Computed values

[TM] HfS2, Nb substituting for Hf in a sheet, 1 in 16: work function = 5.45 eV